At the r2SCAN with HSE06 band edges level, the point defect Li_Sr in double perovskite TaScSr2O6 (No. 14) (in the growth limit that most favours this defect) shows a formation energy with Fermi level at valence band top (charge +1) of 1.69 eV, a formation energy with Fermi level at valence band top (charge 0) of 2.22 eV and a formation energy with Fermi level at valence band top (charge -1) of 3.05 eV.
According to r2SCAN with HSE06 band edges, N vacancy in ScWN3 (P21/m) (site 2e at 0.78 0.25 0.76) (remark: further charges may be stable) has an emission width at 300 K (hole capture at charge +2) of 0.50 eV.
At the HSE06 level, the point defect Nb_i in Ba3Nb2O18P4 (No. 2) shows a transition level above valence band (+5/+4) of 1.84 eV, a transition level below conduction band (+5/+4) of 3.05 eV, a transition level above valence band (+4/+3) of 2.45 eV, a transition level below conduction band (+4/+3) of 2.44 eV, a transition level above valence band (+3/+2) of 2.97 eV and a transition level below conduction band (+3/+2) of 1.92 eV.
According to r2SCAN, a Ru3PuB2(0001) slab (No. 191) (top layer a half layer of PuB2, then 3 Ru) has a tensile surface stress averaged over directions of 1.7 N/m.
At the r2SCAN+rVV10 level, the (012) surface of FeS6F2 (P-1) (ending in S over F, from the bulk band edges) shows an electron affinity of 3.95 eV.
According to r2SCAN+rVV10, a GaAgTeS(2 2 1) slab (No. 9) (top layer AgGa2Te2S, then S, from the bulk band edges) has an ionization energy of 5.54 eV.
At the r2SCAN+rVV10 with HSE06 band edges level, the point defect La_Ba in Ba2AsSe3Br (No. 62) (Wyckoff position 4c at (0.16, 0.25, 0.69), growth conditions giving the defect its lowest formation energy) shows a formation energy with Fermi level in mid gap of 0.77 eV.
At the HSE06 level, an Al3Na5F14(1 0 1) slab (No. 128) (top layer F, then F, F, Na, NaAl, Na, F, F, F, F, F and F, from the bulk band edges) shows an ionization energy of 10.51 eV.